Relaxed structures from a DFT study of ZrCl4 adsorbed on α-cristobalite SiO2(101) with 4.9 Cl per nm²

They can include metastable forms and reference structures, such as a clean host or a free molecule. Learned potentials proposed many of the starting structures, and made any amorphous part.

A slab (Cl12H8O56Si32Zr), relaxed in r2SCAN+rVV10 with the first 40 atoms held:
109
Lattice="12.8567 0 0 -2.0524 12.6918 0 0 0 30" pbc="T T F"
H 7.08 2.814 5
H 3.353 5.987 5
H -0.375 9.16 5
H 8.755 12.333 5
H 1.73 0.184 5.474
H 10.859 3.357 5.474
H 7.132 6.53 5.474
H 3.405 9.703 5.474
O 5.86 1.102 6.332
O 2.133 4.275 6.332
O 11.262 7.448 6.332
O 7.535 10.621 6.332
Si 6.589 2.542 6.355
Si 2.862 5.715 6.355
Si -0.866 8.888 6.355
Si 8.264 12.061 6.355
Si 2.254 0.294 6.843
O 9.267 0.518 6.773
Si 11.383 3.467 6.843
O 5.539 3.691 6.773
Si 7.656 6.64 6.843
O 1.812 6.864 6.773
Si 3.929 9.813 6.843
O 10.941 10.037 6.773
O 0 2.816 6.898
O 9.129 5.989 6.898
O 5.402 9.162 6.898
O 1.675 12.335 6.898
Si 5.232 0.017 7.345
O 2.383 1.84 7.29
Si 1.505 3.19 7.345
O 11.512 5.013 7.29
Si 10.634 6.363 7.345
O 7.785 8.186 7.29
Si 6.907 9.536 7.345
O 4.058 11.358 7.29
O 7.806 2.577 7.414
O 4.078 5.75 7.414
O 0.351 8.923 7.414
O 9.48 12.096 7.414
Si 9.103 1.718 7.842
Si 5.377 4.892 7.845
Si 1.649 8.064 7.844
Si 10.777 11.238 7.841
O 10.408 2.673 7.866
O 6.681 5.846 7.866
O 2.951 9.021 7.865
O -0.775 12.193 7.865
O 5.274 0.64 8.834
O 1.532 3.817 8.836
O 10.668 7.001 8.831
O 6.935 10.176 8.832
O 8.899 1.113 9.322
O 5.181 4.299 9.334
O 1.461 7.451 9.323
O 10.573 10.631 9.32
Si 4.769 0.37 10.34
Si 1.024 3.553 10.344
O 9.446 5.279 10.347
Si 10.166 6.724 10.34
O 5.715 8.445 10.333
Si 6.436 9.893 10.341
O 0.3 2.112 10.381
O 1.978 11.63 10.382
O 3.715 1.526 10.744
O 11.034 0.606 10.794
Si 9.56 1.267 10.788
O 7.316 3.796 10.817
Si 5.841 4.449 10.803
O -0.011 4.704 10.787
O 3.588 6.96 10.828
Si 2.112 7.611 10.795
O 9.116 7.865 10.785
O -0.146 10.126 10.789
Si -1.621 10.784 10.785
O 5.389 11.035 10.801
O 9.711 2.822 11.196
O 5.972 5.996 11.239
O 2.257 9.169 11.191
O -1.473 12.34 11.195
Si 12.518 0.966 11.316
Si 8.813 4.153 11.311
Si 5.08 7.337 11.319
Si 1.338 10.483 11.315
O 6.008 0.44 11.368
O 2.28 3.61 11.363
O 11.412 6.788 11.364
O 7.683 9.948 11.364
O 8.61 0.5 11.834
Si 3.565 2.745 11.787
O 4.889 3.651 11.836
Si -0.166 5.927 11.838
O 1.151 6.852 11.838
Si 8.967 9.09 11.833
O 10.284 10.017 11.831
Si 5.238 12.268 11.842
Cl 12.454 1.583 13.24
Cl 8.796 4.816 13.217
Cl 5.079 8.067 13.201
Cl 1.268 11.083 13.244
Cl 3.26 1.948 13.646
Cl -0.447 5.248 13.712
Cl 8.71 8.424 13.716
Cl 4.959 11.625 13.729
Cl 3.216 5.329 14.315
Cl 6.33 2.875 14.953
Zr 4.388 3.9 15.76
Cl 3.028 2.489 17.027
Cl 5.229 5.394 17.324

A slab (Cl12H8O56Si32Zr), relaxed in r2SCAN+rVV10 with the first 40 atoms held:
109
Lattice="12.8567 0 0 -2.0524 12.6918 0 0 0 30" pbc="T T F"
H 7.08 2.814 5
H 3.353 5.987 5
H -0.375 9.16 5
H 8.755 12.333 5
H 1.73 0.184 5.474
H 10.859 3.357 5.474
H 7.132 6.53 5.474
H 3.405 9.703 5.474
O 5.86 1.102 6.332
O 2.133 4.275 6.332
O 11.262 7.448 6.332
O 7.535 10.621 6.332
Si 6.589 2.542 6.355
Si 2.862 5.715 6.355
Si -0.866 8.888 6.355
Si 8.264 12.061 6.355
Si 2.254 0.294 6.843
O 9.267 0.518 6.773
Si 11.383 3.467 6.843
O 5.539 3.691 6.773
Si 7.656 6.64 6.843
O 1.812 6.864 6.773
Si 3.929 9.813 6.843
O 10.941 10.037 6.773
O 0 2.816 6.898
O 9.129 5.989 6.898
O 5.402 9.162 6.898
O 1.675 12.335 6.898
Si 5.232 0.017 7.345
O 2.383 1.84 7.29
Si 1.505 3.19 7.345
O 11.512 5.013 7.29
Si 10.634 6.363 7.345
O 7.785 8.186 7.29
Si 6.907 9.536 7.345
O 4.058 11.358 7.29
O 7.806 2.577 7.414
O 4.078 5.75 7.414
O 0.351 8.923 7.414
O 9.48 12.096 7.414
Si 9.103 1.718 7.842
Si 5.376 4.892 7.844
Si 1.649 8.064 7.843
Si 10.778 11.238 7.842
O 10.407 2.674 7.866
O 6.68 5.847 7.866
O 2.953 9.02 7.866
O -0.775 12.193 7.865
O 5.269 0.638 8.835
O 1.539 3.815 8.838
O 10.662 6.992 8.834
O 6.942 10.183 8.829
O 8.9 1.109 9.32
O 5.171 4.305 9.332
O 1.462 7.452 9.324
O 10.577 10.63 9.32
Si 4.767 0.384 10.345
Si 10.164 6.725 10.345
O 5.713 8.443 10.303
Si 6.435 9.893 10.332
O 0.308 2.122 10.39
Si 1.043 3.558 10.353
O 9.445 5.281 10.385
O 1.972 11.644 10.399
O 11.043 0.61 10.787
Si 9.565 1.26 10.785
O 3.73 1.547 10.754
O 7.311 3.793 10.788
Si 5.835 4.444 10.8
O 0.005 4.715 10.783
O 3.582 6.962 10.841
Si 2.105 7.621 10.798
O 9.116 7.872 10.778
O -0.146 10.127 10.799
Si -1.62 10.788 10.787
O 5.381 11.024 10.799
O 9.703 2.815 11.199
O 5.976 5.999 11.232
O 2.261 9.178 11.186
O -1.468 12.344 11.192
Si 12.525 0.971 11.318
Si 8.797 4.14 11.319
Si 5.084 7.333 11.284
Si 1.337 10.49 11.325
O 6.02 0.443 11.361
O 2.291 3.614 11.376
O 11.414 6.8 11.36
O 7.672 9.94 11.368
O 8.622 0.479 11.829
Si 3.572 2.744 11.831
O 4.894 3.667 11.847
Si -0.168 5.934 11.834
O 1.143 6.87 11.844
Si 8.966 9.092 11.831
O 10.277 10.027 11.831
Si 5.24 12.262 11.835
Cl 12.451 1.576 13.245
Cl 8.717 4.752 13.242
Cl 5.118 8.142 13.157
Cl 1.271 11.067 13.26
Cl 3.31 1.987 13.679
Cl -0.479 5.249 13.702
Cl 8.713 8.409 13.709
Cl 4.955 11.622 13.724
Cl 3.07 5.499 14.227
Cl 6.524 6.219 15.864
Zr 4.224 6.582 15.94
Cl 3.646 8.829 16.188
Cl 3.503 5.546 17.884

A slab (Cl12H8O56Si32Zr), relaxed in r2SCAN+rVV10 with the first 40 atoms held:
109
Lattice="12.8567 0 0 -2.0524 12.6918 0 0 0 30" pbc="T T F"
H 7.08 2.814 5
H 3.353 5.987 5
H -0.375 9.16 5
H 8.755 12.333 5
H 1.73 0.184 5.474
H 10.859 3.357 5.474
H 7.132 6.53 5.474
H 3.405 9.703 5.474
O 5.86 1.102 6.332
O 2.133 4.275 6.332
O 11.262 7.448 6.332
O 7.535 10.621 6.332
Si 6.589 2.542 6.355
Si 2.862 5.715 6.355
Si -0.866 8.888 6.355
Si 8.264 12.061 6.355
Si 2.254 0.294 6.843
O 9.267 0.518 6.773
Si 11.383 3.467 6.843
O 5.539 3.691 6.773
Si 7.656 6.64 6.843
O 1.812 6.864 6.773
Si 3.929 9.813 6.843
O 10.941 10.037 6.773
O 0 2.816 6.898
O 9.129 5.989 6.898
O 5.402 9.162 6.898
O 1.675 12.335 6.898
Si 5.232 0.017 7.345
O 2.383 1.84 7.29
Si 1.505 3.19 7.345
O 11.512 5.013 7.29
Si 10.634 6.363 7.345
O 7.785 8.186 7.29
Si 6.907 9.536 7.345
O 4.058 11.358 7.29
O 7.806 2.577 7.414
O 4.078 5.75 7.414
O 0.351 8.923 7.414
O 9.48 12.096 7.414
Si 9.104 1.719 7.845
Si 5.376 4.891 7.844
Si 1.648 8.064 7.841
Si 10.778 11.237 7.842
O 10.408 2.673 7.866
O 6.679 5.848 7.865
O 2.953 9.02 7.865
O -0.774 12.192 7.865
O 5.258 0.642 8.837
O 1.539 3.826 8.832
O 10.661 7.002 8.832
O 6.949 10.157 8.835
O 8.911 1.126 9.334
O 5.186 4.278 9.322
O 1.445 7.458 9.32
O 10.573 10.634 9.322
Si 4.748 0.38 10.344
O 0.311 2.107 10.345
Si 1.035 3.551 10.34
O 9.438 5.275 10.336
Si 10.16 6.722 10.341
Si 6.441 9.889 10.34
O 5.7 8.459 10.384
O 1.97 11.632 10.383
O 5.388 11.048 10.739
O 11.04 0.624 10.828
Si 9.566 1.278 10.806
O 3.714 1.533 10.785
O 7.313 3.786 10.827
Si 5.837 4.439 10.794
O -0.013 4.694 10.785
O 3.578 6.953 10.794
Si 2.103 7.612 10.787
O 9.115 7.865 10.798
O -0.152 10.125 10.798
Si -1.625 10.788 10.79
O 9.697 2.826 11.24
O 5.982 5.997 11.189
O 2.252 9.169 11.195
O -1.473 12.343 11.198
Si 12.539 0.983 11.315
Si 8.803 4.165 11.32
Si 5.062 7.31 11.317
Si 1.332 10.485 11.318
O 6.002 0.437 11.365
O 2.278 3.613 11.367
O 11.407 6.776 11.364
O 7.678 9.958 11.372
O 8.609 0.482 11.836
Si 3.56 2.753 11.839
O 4.877 3.68 11.838
Si -0.166 5.918 11.833
O 1.151 6.847 11.832
Si 8.962 9.095 11.842
O 10.279 10.022 11.835
Si 5.236 12.265 11.784
Cl 12.535 1.655 13.217
Cl 8.797 4.891 13.203
Cl 4.996 7.906 13.247
Cl 1.269 11.101 13.243
Cl 4.928 11.457 13.639
Cl 3.29 2.073 13.713
Cl -0.424 5.253 13.716
Cl 8.687 8.445 13.727
Cl 7.009 2.119 14.377
Cl 8.069 12.277 14.826
Zr 8.237 0.642 15.728
Cl 4.864 11.924 17.035
Cl 9.183 2.091 17.274

A slab (Cl12H8O56Si32Zr), relaxed in r2SCAN+rVV10 with the first 40 atoms held:
109
Lattice="12.8567 0 0 -2.0524 12.6918 0 0 0 30" pbc="T T F"
H 7.08 2.814 5
H 3.353 5.987 5
H -0.375 9.16 5
H 8.755 12.333 5
H 1.73 0.184 5.474
H 10.859 3.357 5.474
H 7.132 6.53 5.474
H 3.405 9.703 5.474
O 5.86 1.102 6.332
O 2.133 4.275 6.332
O 11.262 7.448 6.332
O 7.535 10.621 6.332
Si 6.589 2.542 6.355
Si 2.862 5.715 6.355
Si -0.866 8.888 6.355
Si 8.264 12.061 6.355
Si 2.254 0.294 6.843
O 9.267 0.518 6.773
Si 11.383 3.467 6.843
O 5.539 3.691 6.773
Si 7.656 6.64 6.843
O 1.812 6.864 6.773
Si 3.929 9.813 6.843
O 10.941 10.037 6.773
O 0 2.816 6.898
O 9.129 5.989 6.898
O 5.402 9.162 6.898
O 1.675 12.335 6.898
Si 5.232 0.017 7.345
O 2.383 1.84 7.29
Si 1.505 3.19 7.345
O 11.512 5.013 7.29
Si 10.634 6.363 7.345
O 7.785 8.186 7.29
Si 6.907 9.536 7.345
O 4.058 11.358 7.29
O 7.806 2.577 7.414
O 4.078 5.75 7.414
O 0.351 8.923 7.414
O 9.48 12.096 7.414
Si 9.104 1.718 7.842
Si 5.376 4.893 7.843
Si 1.649 8.063 7.845
Si 10.777 11.238 7.841
O 10.407 2.674 7.866
O 6.681 5.845 7.866
O 2.951 9.021 7.865
O -0.775 12.193 7.865
O 5.275 0.639 8.834
O 1.533 3.817 8.836
O 10.66 6.988 8.835
O 6.938 10.181 8.83
O 8.903 1.112 9.321
O 5.17 4.302 9.331
O 1.463 7.452 9.325
O 10.573 10.632 9.319
Si 4.764 0.377 10.339
Si 1.026 3.563 10.346
Si 10.164 6.735 10.349
O 5.71 8.448 10.316
Si 6.43 9.896 10.336
O 0.29 2.129 10.388
O 9.442 5.293 10.403
O 1.961 11.643 10.386
O 3.72 1.544 10.736
O 11.034 0.611 10.805
Si 9.559 1.267 10.79
O 7.31 3.797 10.79
Si 5.837 4.455 10.796
O -0.004 4.724 10.781
O 3.585 6.965 10.838
Si 2.11 7.62 10.798
O 9.119 7.888 10.773
O -0.154 10.128 10.797
Si -1.625 10.794 10.786
O 5.38 11.035 10.794
O 9.702 2.822 11.199
O 5.974 6.003 11.227
O 2.255 9.18 11.185
O -1.468 12.352 11.183
Si 12.52 0.975 11.322
Si 8.793 4.145 11.328
Si 5.082 7.343 11.312
Si 1.33 10.49 11.318
O 6.003 0.441 11.368
O 2.28 3.616 11.367
O 11.416 6.813 11.362
O 7.67 9.951 11.369
O 8.605 0.497 11.83
Si 3.57 2.756 11.789
O 4.893 3.663 11.838
Si -0.169 5.941 11.835
O 1.147 6.869 11.846
Si 8.962 9.103 11.831
O 10.271 10.043 11.834
Si 5.233 12.266 11.836
Cl 12.472 1.579 13.25
Cl 5.099 8.085 13.189
Cl 1.264 11.08 13.25
Cl 8.705 4.739 13.257
Cl 3.291 1.942 13.638
Cl -0.484 5.247 13.7
Cl 8.719 8.413 13.707
Cl 4.954 11.626 13.725
Cl 3.136 5.426 14.19
Zr 3.371 4.025 16.047
Cl 5.445 2.965 16.186
Cl 1.52 2.666 16.48
Cl 3.384 5.509 17.829

A slab (Cl12H8O56Si32Zr), relaxed in r2SCAN+rVV10 with the first 40 atoms held:
109
Lattice="12.8567 0 0 -2.0524 12.6918 0 0 0 30" pbc="T T F"
H 7.08 2.814 5
H 3.353 5.987 5
H -0.375 9.16 5
H 8.755 12.333 5
H 1.73 0.184 5.474
H 10.859 3.357 5.474
H 7.132 6.53 5.474
H 3.405 9.703 5.474
O 5.86 1.102 6.332
O 2.133 4.275 6.332
O 11.262 7.448 6.332
O 7.535 10.621 6.332
Si 6.589 2.542 6.355
Si 2.862 5.715 6.355
Si -0.866 8.888 6.355
Si 8.264 12.061 6.355
Si 2.254 0.294 6.843
O 9.267 0.518 6.773
Si 11.383 3.467 6.843
O 5.539 3.691 6.773
Si 7.656 6.64 6.843
O 1.812 6.864 6.773
Si 3.929 9.813 6.843
O 10.941 10.037 6.773
O 0 2.816 6.898
O 9.129 5.989 6.898
O 5.402 9.162 6.898
O 1.675 12.335 6.898
Si 5.232 0.017 7.345
O 2.383 1.84 7.29
Si 1.505 3.19 7.345
O 11.512 5.013 7.29
Si 10.634 6.363 7.345
O 7.785 8.186 7.29
Si 6.907 9.536 7.345
O 4.058 11.358 7.29
O 7.806 2.577 7.414
O 4.078 5.75 7.414
O 0.351 8.923 7.414
O 9.48 12.096 7.414
Si 9.103 1.718 7.842
Si 5.376 4.891 7.843
Si 1.65 8.065 7.845
Si 10.778 11.237 7.843
O 10.407 2.674 7.866
O 6.68 5.846 7.865
O 2.954 9.02 7.865
O -0.776 12.194 7.865
O 5.259 0.656 8.832
O 1.547 3.81 8.835
O 10.659 6.988 8.837
O 6.941 10.172 8.832
O 8.899 1.112 9.32
O 5.17 4.289 9.323
O 1.458 7.472 9.334
O 10.588 10.624 9.322
Si 4.757 0.375 10.341
Si 1.038 3.542 10.34
Si 10.148 6.725 10.344
O 5.712 8.451 10.341
Si 6.436 9.895 10.34
O 1.983 11.62 10.335
O 0.296 2.112 10.383
O 9.423 5.285 10.382
O -0.016 4.701 10.738
O 11.031 0.607 10.795
Si 9.557 1.266 10.788
O 3.712 1.519 10.797
O 7.301 3.778 10.799
Si 5.827 4.442 10.791
O 3.584 6.97 10.833
Si 2.11 7.624 10.807
O 9.114 7.877 10.786
O -0.143 10.131 10.826
Si -1.619 10.784 10.794
O 5.388 11.037 10.786
O 9.704 2.822 11.197
O 5.98 5.997 11.2
O 2.241 9.172 11.242
O -1.474 12.342 11.189
Si 12.516 0.963 11.317
Si 8.785 4.138 11.319
Si 5.084 7.33 11.316
Si 1.347 10.511 11.321
O 6.004 0.428 11.364
O 2.274 3.61 11.373
O 11.401 6.781 11.366
O 7.678 9.955 11.369
O 8.604 0.499 11.831
Si 3.558 2.748 11.843
O 4.875 3.676 11.836
Si -0.169 5.917 11.783
O 1.151 6.828 11.835
Si 8.961 9.098 11.84
O 10.277 10.025 11.837
Si 5.235 12.262 11.834
Cl 12.452 1.56 13.247
Cl 8.723 4.756 13.243
Cl 5.087 8.009 13.215
Cl 1.339 11.239 13.203
Cl -0.477 5.109 13.639
Cl 3.285 2.093 13.726
Cl 8.699 8.417 13.715
Cl 4.976 11.599 13.717
Cl -0.396 8.449 14.405
Cl 2.705 5.863 14.747
Zr 0.863 6.949 15.702
Cl -0.432 5.552 17.047
Cl 1.879 8.381 17.219
